DFT results

low quartz (SiO2), Ga-C pair (GaSi–CO), charge -1, C1 symmetry, local vibrational mode: the only one, mainly a stretch of Si-C, in a phonon gap by r2SCAN (remark: its lab check passed, but had no case like this) → harmonic frequency 1030 cm^-1, harmonic vibrational wavenumber after ¹²C → ¹³C isotopic substitution of the defect's C 1003 cm^-1
otherwise H-covered Si(110), band of the antisymmetric C-H stretch of CH3 bonded to Si (2 modes per cell) at the reacting site after the step SiH3CH3(g) → SiH2CH3* + H* (at two bonded surface atoms (bare Si and bare Si)), 1.3 nm² cell by PBEsol (remark: the product may have lower forms) → intensity-weighted mean harmonic frequency 3044 cm^-1
α-Al2O3, H-Hf pair (H(i)–Hf(Al)), charge -2, C1 symmetry, local vibrational mode: the 3rd highest of 3, a bend or wag of H across its bonds to Al and Hf by r2SCAN → harmonic frequency 1110 cm^-1
beta-Si3N4, H-Ti pair (H(i)–Ti(Si)), charge +1, C1 symmetry, local vibrational mode: the 3rd highest of 4, a bend or wag of H across its bond to N by r2SCAN → harmonic frequency 1224 cm^-1, harmonic frequency ω with nitrogen-15 substituted for one nitrogen-14 atom at a distance of 1.07 Å from the defect's hydrogen 1221 cm^-1
HfO2(-111) (monoclinic, hydroxylated, terminal OH 2.3/nm², bridging OH 2.3/nm²), loss peak (mostly the O-H stretch of OH bonded to Hf) in the infrared difference spectrum (after less before, reacting groups only, field normal to the surface, 20 cm-1 line width) of the step O-H* + MoO2Cl2 → O-MoO2Cl* + HCl, 1.3 nm² per periodic cell by r2SCAN+rVV10 (remark: such values missed their lab check in r2SCAN+rVV10; the product may have lower forms) → harmonic vibrational frequency 3809 cm^-1
Si0.5Ge0.5(100)-(2×1), with one H on each dimer atom, band of the Ge-H stretch of GeH bonded to two Ge and Si (one mode per cell), 1.2 nm² cell by r2SCAN+rVV10 (remark: one random arrangement of the alloy) → harmonic vibrational frequency 2061 cm^-1, band position with Morse anharmonic correction 1980 cm^-1, harmonic frequency of the deuterated isotopologue (D replacing H) 1467 cm^-1
bare Ge(001)-2×1, band of the umbrella of SiH3 bonded to Si (one mode per cell) at the reacting site after the step Si2H6(g) → Si2H5* + H* (at neighbouring atoms of two dimers in one row (bare Ge and bare Ge)), 2.6 nm² per periodic cell by PBEsol (remark: the product may have lower forms) → harmonic vibrational frequency 794 cm^-1
4H-SiC (P63mc), O-H pair (O(i)–H(i)), 4H polytype, charge +1, Cs symmetry, local vibrational mode: the highest of 7, mainly a stretch of C-H by RPBE at r2SCAN's lattice → harmonic frequency 2939 cm^-1
gaseous WH2⁻, sextet, anion of: tungsten dihydride by ωB97X-D3(BJ) → mode 1 harmonic frequency (4 modes sorted low to high) 152 cm^-1, mode 2 harmonic frequency (4 modes sorted low to high) 152 cm^-1, mode 3 harmonic frequency (4 modes sorted low to high) 1292 cm^-1, mode 4 harmonic frequency (4 modes sorted low to high) 1552 cm^-1